With DFT-r2SCAN, we obtain for a nitrogen-for-oxygen substitution neighboring a nitrogen-for-oxygen substitution (NO–NO) in monoclinic InGaZnO$_{4}$ (P2/m) (ordered alloy) (remark: the host may rearrange around N_O(+2)) a binding energy of the complex ($\mathrm{N_{O}}^{×}$ + $\mathrm{N_{O}}^{••}$ ⇌ ($\mathrm{N_{O}}$-$\mathrm{N_{O}}$)$^{••}$, > 0 is attractive) of 2.41 eV.
Calculations on the (100) surface of Ti2GeSi (P21/m) (ending in TiSi over Ge) with DFT-r2SCAN yield a scalar surface stress ½ Tr f (positive if tensile) of 1.5 N/m.
Calculations on a native oxygen interstitial neighboring a native oxygen interstitial ($\mathrm{O_{i}}$–$\mathrm{O_{i}}$) in o-HfO$_{2}$ (Pca2$_{1}$) with DFT-HSE06 yield a binding energy of the complex (neutral pair from neutral constituents, > 0 is attractive) of 0.17 eV.
Calculations on the (101) surface plane of tetragonal In$_{4}$GeS$_{3}$ (I4/mmm) (outermost layer InS, subsurface InS and InS) with DFT-r2SCAN yield an E$_{vac}$ − E$_{F}$ of 4.36 eV.
Calculations on the (0001) surface plane of hexagonal HgP$_{2}$ (P6$_{3}$/mmc) (outermost layer half a layer of Hg, subsurface P) with r2SCAN+rVV10 yield a theoretical band gap energy at the crystal face of 0.38 eV.
With DFT-HSE06, we obtain for the (001) surface of Pd(AsF6)2 (P-1) (ending in F over F, F and As, from the bulk band edges) an IP of 11.24 eV.
Calculations on a boron-site vacancy (VB) in rhombohedral Sr$_{7}$Zr(BO$_{3}$)$_{6}$ (R$\bar{3}$) with r2SCAN with HSE06 band edges yield an emission FWHM at 300 K for hole capture in charge state -3 of 0.61 eV.
With DFT-HSE06, we obtain for a silicon-for-vanadium substitution ($\mathrm{Si_{V}}$) in monoclinic V$_{2}$WO$_{8}$ (Cm) (Wyckoff site 2a, x = 0.38, y = 0, z = 0.21) (remark: further charges may be stable) a (2+/1-) defect level above the top of the valence band of 1.70 eV and a (2+/1-) defect level below the bottom of the conduction band of 0.96 eV.